Calculations on oxygen-site sulfur (4-fold site) in calcium titanium trioxide (space group Imma, No. 74) (substitution level 1/24) with DFT-PBEsol yield a substitution energy of 4.28 eV.

Calculations on a neutral platinum antisite on the iridium site in Sr6IrPt intermetallic (space group P-31c, No. 163) (32-atom supercell) with SCAN+rVV10 yield a density of states within about 0.4 eV of the Fermi level of 0.592 states/eV per atom.

With DFT-PBEsol, we obtain for a neutral Sr vacancy (site 1 of 4) in Sr4Ti4O11 (space group Pmm2) (38-atom cell) a mean outward shift of the defect site's first shell of neighbours of 0.104 Å and a largest shift of a host atom of 0.184 Å.

With MS-PBEl, we obtain for Pb4CdS5 (lead cadmium sulfide) (space group I4/m, No. 87) (remark: doubtful: it includes the strain energy of another functional's geometry) an energy of formation of -0.44 eV per atom.

Calculations on CaPd6In6 (space group Immm) with SCAN+rVV10 (remark: doubtful: it includes the strain energy of another functional's geometry) yield an energy of formation of -0.59 eV per atom.

Calculations on a wurtzite cadmium(II) selenide(10-10) slab (space group P6_3mc, No. 186) (7.5 Å thick) with vdW-DF2 yield an ionization potential of 5.98 eV. As measured, CdSe (wurtzite, P63mc) has an ionisation energy of 6.5 eV.

With AM05, we obtain for a BaNa2SiSe4(100) slab (space group I-42m, No. 121) (11.1 Å thick) an ionization potential of 5.37 eV.

Calculations on LaVNiP2 (lanthanum vanadium nickel phosphide) (space group I-4m2, No. 119) with r2SCAN+rVV10 (remark: doubtful: it includes the strain energy of another functional's geometry) yield an energy of formation of -1.13 eV per atom.

Calculations on Ti3Fe2Ru4Si3 (titanium iron ruthenium silicide) (space group Imm2, No. 44) with r2SCAN+rVV10 yield a volume of 12.6 Å³ per atom.

With PET-OMat-S (machine-learned potential), we obtain for ordered Ba0.5Sr0.25Ca0.25 (space group P4mm, No. 99) (remark: without LO-TO splitting) a top optical phonon of 121 cm⁻¹.

Calculations on CuSbS3 (space group C2/m, No. 12) with DFT-HSE06 yield a density of 3.507 g/cm³, a mean distance to the nearest neighbour of 2.347 Å, a lattice constant a of 11.42 Å, a lattice constant b of 6.696 Å, a lattice constant c of 8.517 Å and a β of the conventional cell of 125.0 °.

Calculations on an In3As2Sb(110) slab (space group Cmc2_1, No. 36) (13.0 Å thick) with DFT-PBEsol yield a surface energy of 0.43 J/m².

With DFT-r2SCAN, we obtain for Hf2TiTaN (hafnium titanium tantalum nitride) (space group P4/mmm, No. 123) a density of states within about 0.4 eV of the Fermi level of 0.639 states/eV per atom.

With DFT (LDA), we obtain for Ga substituting for B in YMn2B2 (space group I4/mmm) (1 in 10) a density of states within about 0.4 eV of the Fermi level of 0.691 states/eV per atom, a spin polarisation near the Fermi level of -0.49 %, a net spin moment of the cell of 17.51 μB and a largest spin moment on one atom of 2.082 μB.

Calculations on a neutral oxygen vacancy (next to 1 Bi) in Gd6BiO12 (gadolinium bismuth oxide) (space group R-3, No. 148) (38-atom supercell) with DFT-HSE06 yield a density of states within about 0.4 eV of the Fermi level of 0.000 states/eV per atom, a net spin moment of the cell of 84 μB and a largest spin moment on one atom of 6.929 μB.

Calculations on In3Te (space group Pnma) with OFR2 (remark: doubtful: it includes the strain energy of another functional's geometry) yield an energy of formation of -0.15 eV per atom.

With AM05, we obtain for a neutral Al-on-Ga antisite (site 2 of 2) in Ga3AlAs4 (space group Pmm2) (32-atom cell, from the pure elements) (remark: doubtful: it includes the strain energy of another functional's geometry) a defect formation energy of -0.14 eV.

With DFT-PBEsol, we obtain for Ir7Rh2 intermetallic (space group P-31m, No. 162) an elastic constant C33 of 723.7 GPa, an elastic constant C44 of 203.8 GPa, a Poisson's ratio (Hill average) of 0.245, a longitudinal speed of sound in a polycrystal of 5.707 km/s, a transverse speed of sound in a polycrystal of 3.316 km/s and an elastic Debye temperature of 455.4 K.

With SevenNet-l3i5 (machine-learned potential), we obtain for RuIr5Ga4 intermetallic (space group P4/mmm, No. 123) an energy of formation of -0.29 eV per atom.

With DFT-PBEsol, we obtain for the (100) facet of TaRuRhGe (tantalum ruthenium rhodium germanide) (space group I-4m2, No. 119) (8.0 Å thick) a density of states within about 0.2 eV of the Fermi level of 0.736 states/eV per atom.

Calculations on a 2D slab of GaInS2Se (space group Cmc2_1, No. 36) (1 monolayer) with DFT (LDA) yield an electron affinity of 4.83 eV.

With DFT-r2SCAN, we obtain for Zr2PdGa (space group P4/mmm) a volume of 18.3 Å³ per atom.

Calculations on niobium-site hafnium in TiTa6Nb2 intermetallic (space group P-3m1, No. 164) (substitution level 1/8) with MS-B86bl (remark: doubtful: it includes the strain energy of another functional's geometry) yield a substitution energy of 0.40 eV.

Calculations on MnAg7AuCu2 (space group Cm) with MACE-MPA-0 (machine-learned potential) yield a transverse speed of sound in a polycrystal of 1.642 km/s and an elastic Debye temperature of 215.3 K.